Task: estimate the DFT (PBEsol) result for the point defect Bi_Pb (site 3 of 4) in Pb8S6SeTe (space group P2/m, no. 10) (substitution level 1/16).
Answer: energy of substitution 0.79 eV

Q: What does HSE06 hybrid DFT give for the point defect Tl_Ge in GeSb2Te4 (space group R3m, no. 160) (substitution level 1/4) (remark: doubtful: it includes the strain energy of another functional's geometry)?
A: The energy of substitution is -0.02 eV.

Task: estimate the r2SCAN+D3(BJ) result for Ce substituting for Re in ReSTe (space group I-4m2) (1 in 8).
Answer: energy of substitution -1.55 eV

Q: What does r2SCAN meta-GGA give for the point defect Nb_Ti in cubic Al3Ti (substitution level 1/8)?
A: The energy of substitution is 0.37 eV.

Q: What does HSE06 hybrid DFT give for Se substituting for P (next to 2 Ga and 2 In) in In3Ga2P2As3 (space group Cm) (1 in 6) (remark: doubtful: it includes the strain energy of another functional's geometry)?
A: The energy of substitution is 0.44 eV.

Q: What does r2SCAN+rVV10 give for Se substituting for Cl (4-fold site) in RbLiCl2 (space group Cmcm) (1 in 24)?
A: The energy of substitution is 3.35 eV.

Task: estimate the DFT (PBEsol) result for La substituting for Sc in Sc2C (space group P-3m1) (1 in 18).
Answer: energy of substitution 0.95 eV

Task: estimate the HSE06 hybrid DFT result for P substituting for Se (site 1 of 2) in Hg4SSe3 (space group Pmm2) (1 in 12) (remark: doubtful: it includes the strain energy of another functional's geometry).
Answer: energy of substitution 1.74 eV

Task: estimate the SG4 result for the point defect Cl_Se (site 5 of 7) in MoW3Se7Te (space group Pm, no. 6) (substitution level 1/28) (remark: doubtful: it includes the strain energy of another functional's geometry).
Answer: energy of substitution 1.30 eV

Q: What does r2SCAN+rVV10 give for the point defect Al_Mn in MnSe (space group I-4m2, no. 119) (substitution level 1/16)?
A: The energy of substitution is 1.09 eV.

Q: What does r2SCAN meta-GGA give for Pd substituting for Si in β-MoSi2 (space group P6222) (1 in 18)?
A: The energy of substitution is 1.00 eV.

Task: estimate the r2SCAN meta-GGA result for the point defect P_Te (5-fold site) in PtNa2Te2 (space group Cmc2_1, no. 36) (substitution level 1/12).
Answer: energy of substitution 1.09 eV